DFT results

With HSE06+rVV10 on r²SCAN+rVV10 geometries, we obtain for one Ni atom on free-standing pristine monolayer 1T-HfSe2 (remark: the same calculation in r2SCAN+rVV10 missed its lab check; may not be converged) a relative energy of the permeation transition state (reference: isolated atom) of -1.24 eV.
Calculations on Ir adatom on porous free-standing graphene lacking one six-atom ring, the 6 dangling-bond edge atoms each capped by one F with rev-vdW-DF2 on r²SCAN+rVV10 geometries (remark: the same calculation in r2SCAN+rVV10 missed its lab check; the highest hop lies on one face, not in the crossing) yield a relative energy of the permeation transition state (reference: isolated atom) of -0.70 eV and a saddle-point energy for permeation through the sheet, relative to an adatom on the pristine sheet of 0.81 eV.
With r²SCAN+rVV10, we obtain for a pristine free-standing hexagonal SiO2 bilayer with one S atom on it (remark: r2SCAN+rVV10 missed the one such barrier measured) a transition-state energy E_TS for penetration (isolated-atom reference) of 0.42 eV.
With HSE06+rVV10 on r²SCAN+rVV10 geometries, we obtain for one Pd atom on substrate-free monolayer 1H-MoS2 with an isolated O_S point defect in the top S sublayer (remark: the same calculation in r2SCAN+rVV10 missed its lab check; the top is a crossing of two electronic states) a relative energy of the permeation transition state (reference: isolated atom) of 2.89 eV and a saddle-point energy for permeation through the sheet, relative to an adatom on the pristine sheet of 5.04 eV.
Calculations on one Mo atom on suspended single-layer 1H-MoS2 with two adjacent S2 double vacancies, each an empty column with RPBE on r²SCAN+rVV10 geometries (remark: the same calculation in r2SCAN+rVV10 missed its lab check; a lower path may be missing) yield a relative energy of the permeation transition state (reference: isolated atom) of -2.24 eV and a saddle-point energy for permeation through the sheet, relative to an adatom on the pristine sheet of -1.42 eV.
With HSE06+rVV10 on r²SCAN+rVV10 geometries, we obtain for GaS monolayer, free-standing, with one top-side S point vacancy and one K atom (remark: the same calculation in r2SCAN+rVV10 missed its lab check; may not be converged) a relative energy of the permeation transition state (reference: isolated atom) of 1.49 eV and a saddle-point energy for permeation through the sheet, relative to an adatom on the pristine sheet of 2.71 eV.
Calculations on one Ni adatom on free-standing monolayer 1H-MoS2 with one Mo replaced by Nb with RPBE on r²SCAN+rVV10 geometries (remark: the same calculation in r2SCAN+rVV10 missed its lab check; the path crosses beside the opening) yield a relative energy of the permeation transition state (reference: isolated atom) of 0.45 eV and a saddle-point energy for permeation through the sheet, relative to an adatom on the pristine sheet of 3.09 eV.
With RPBE on r²SCAN+rVV10 geometries, we obtain for one W atom on free-standing monolayer 1H-WS2 with a vacancy of one W and three of its S neighbours (cut from the upper face) (remark: the same calculation in r2SCAN+rVV10 missed its lab check; the top is a crossing of two electronic states) a relative energy of the permeation transition state (reference: isolated atom) of -7.91 eV and a saddle-point energy for permeation through the sheet, relative to an adatom on the pristine sheet of -7.10 eV.
Calculations on InSe monolayer, free-standing, with one top-side Se point vacancy and one Mg atom with r²SCAN+rVV10 (remark: this method missed its lab check) yield a relative energy of the permeation transition state (reference: isolated atom) of -0.40 eV, a transition-state energy for passing through the sheet, relative to bulk Mg of 1.41 eV and a saddle-point energy for permeation through the sheet, relative to an adatom on the pristine sheet of -0.18 eV.
With RPBE on r²SCAN+rVV10 geometries, we obtain for one Bi atom on free-standing monolayer 1H-MoSe2 with one Se vacancy in the upper face (remark: the same calculation in r2SCAN+rVV10 missed its lab check; the saddle is unconfirmed) a relative energy of the permeation transition state (reference: isolated atom) of 4.44 eV and a saddle-point energy for permeation through the sheet, relative to an adatom on the pristine sheet of 4.40 eV.
Calculations on single Ta atom on freestanding pristine monolayer MoSe2 in the 1H phase with rev-vdW-DF2 on r²SCAN+rVV10 geometries (remark: the same calculation in r2SCAN+rVV10 missed its lab check; the top is a crossing of two electronic states; the highest hop lies on one face, not in the crossing) yield a relative energy of the permeation transition state (reference: isolated atom) of -2.11 eV.
Calculations on one Ga atom on free-standing monolayer 1H-NbS2 with one S vacancy in the upper face with r²SCAN+rVV10 on rev-vdW-DF2 geometries (remark: this method missed its lab check; noisy, as this method makes the sheet falsely magnetic) yield a relative energy of the permeation transition state (reference: isolated atom) of 0.20 eV and a saddle-point energy for permeation through the sheet, relative to an adatom on the pristine sheet of 3.43 eV.